Within HSE12s, Zr2InN in R-3m is found to have a computed E$_{gap}$ of 0.00 eV. a tetragonal MnNi$_{3}$(100) slab in I4/mmm, No. 139 (d$_{slab}$ = 8.8 Å) was studied in r2SCAN meta-GGA, where its surface energy per unit area equals 2.39 J/m^2. a tetragonal Ta$_{4}$Ru$_{5}$Zn(110) slab in P4/mmm, No. 123 (d$_{slab}$ = 8.9 Å) was studied in r2SCAN meta-GGA, where its work function Φ equals 4.68 eV. Within DFT (PBEsol), cubic AuCr$_{4}$GaS$_{8}$ in F$\bar{4}$3m, No. 216 (remark: not the ground state; doubtful: the moment doesn't fit the electron count, so bands are partly filled on this k-mesh) is found to have an average DOS within approximately ±0.4 eV of the Fermi level of 0.271 states/eV per atom, a spin polarisation in the vicinity of the Fermi level of 74.30 % and a maximum atom-resolved spin moment of 2.713 μ_B. tetragonal CuAlSe$_{2}$ in P4$_{2}$/m, No. 84 was studied in r2SCAN meta-GGA, where its lattice parameter a equals 5.856 angstrom, its cell parameter along the c axis equals 6.155 angstrom, its theoretical density equals 3.910 g/cm3, its average nearest-neighbour interatomic distance equals 2.306 angstrom and its minimum atomic pair distance r$_{min}$ equals 2.268 angstrom. Experiment gives CuAlSe2 (chalcopyrite, I-42d) a density of 4.7 g/cm³. Within WC, rhombohedral Hf$_{4}$Zr$_{3}$Ti$_{3}$Rh$_{2}$ in R$\bar{3}$m, No. 166 (remark: doubtful: it includes the strain energy of another functional's geometry) is found to have a ΔE$_{f}$ of -0.26 eV per atom. a cubic Co$_{6}$BSn$_{2}$(111) slab in Fm$\bar{3}$m, No. 225 (d$_{slab}$ = 17.2 Å) was studied in r2SCAN meta-GGA (remark: doubtful), where its surface energy per unit area equals 1.20 J/m^2. rhombohedral LaSc$_{3}$O$_{6}$ in R3, No. 146 was studied in HSE06 hybrid DFT, where its computed E$_{gap}$ equals 6.06 eV. an orthorhombic Ba$_{2}$MgP$_{2}$(100) slab in Cmc2$_{1}$, No. 36 (d$_{slab}$ = 4.4 Å) was studied in DFT (PBEsol), where its ionization potential equals 2.46 eV. A neutral vanadium vacancy (Vac$_\text{V}$) in orthorhombic TiVO$_{4}$ in Pmc2$_{1}$, No. 26 (24 atoms/cell) was studied in TM, where its total spin moment m$_{s}$ of the cell equals 0.999 μ_B and its maximum atom-resolved spin moment equals 0.633 μ_B. Zr3Ru2NiGa3 in P-62m was studied in PET-OMat-S (machine-learned potential), where its softest optical mode frequency at q = 0 (negative if unstable) equals 97.18 cm-1. Within DFT (PBEsol), potassium at the barium position (K$_\text{Ba}$) in monoclinic BaW$_{2}$O$_{6}$ in C2/m, No. 12 (on 1 of 4 sublattice sites) is found to have a substitution energy E$_{sub}$ of 2.99 eV. A neutral gallium-on-arsenic antisite defect (Ga$_\text{As}$) (site 2 of 4) in monoclinic In$_{3}$Ga$_{2}$PAs$_{4}$ in Cm, No. 8 (30-atom cell, chemical potentials of the pure elements) was studied in DFT-LDA (remark: doubtful: it includes the strain energy of another functional's geometry), where its ΔE$_{f}$ equals 1.72 eV. Within AM05, tetragonal Mg$_{4}$Pd$_{5}$Au in P4/mmm, No. 123 (remark: doubtful: it includes the strain energy of another functional's geometry) is found to have a ΔE$_{f}$ of -0.59 eV per atom. Nickel at the platinum position (Ni$_\text{Pt}$) (11-fold site) in hexagonal Pt$_{2}$Si in P$\bar{6}$2m, No. 189 (8.33% Ni substitution) was studied in r2SCAN meta-GGA, where its lattice parameter a equals 6.518 angstrom, its cell parameter along the c axis equals 3.547 angstrom, its mean dopant-site bond length (CN = 11) equals 2.717 angstrom and its relative change in mean atomic volume equals -1.221 %. Within DFT (PBEsol), rhombohedral RuIrNi$_{2}$Al$_{4}$ in R$\bar{3}$m, No. 166 is found to have an average DOS within approximately ±0.4 eV of the Fermi level of 0.472 states/eV per atom.